Simulation summary

RPBE on rescaled PBEsol geometries predicts that a foreign Sb atom on the (111) crystal face of Cu (copper) (Fm$\bar{3}$m, #225) ((557) vicinal, no reconstruction, ⟨110⟩/{100} steps, terrace width 12.4 Å, Sb–Sb separation 7.6 Å parallel to the step, energy zero: Sb_Cu in the surface layer at mid-terrace) (remark: not checked against measurements) has a relative energy of the solute on a step-edge Cu lattice site of -0.37 eV, a site energy of the solute embedded in the lower terrace in place of a top-layer copper atom at the step foot of 0.38 eV, a relative energy of the step-bound adatom configuration (additional Cu atom taken at the bulk energy per atom) of -0.21 eV and an energy of the terrace adatom site, with the extra Cu atom at its bulk chemical potential of 0.48 eV.
HSE06 on r2SCAN geometries (VASP) predicts that O_C at the (111) intrinsic stacking fault in C (carbon) (Fd$\bar{3}$m, #227) (q = 0, with respect to the same defect in the bulk) (remark: not checked against measurements) has a segregation energy in a hexagonally stacked layer 0.3 Å from the fault centre of -1.142 eV and a segregation energy in a hexagonally stacked layer 1.8 Å from the fault centre of -0.873 eV.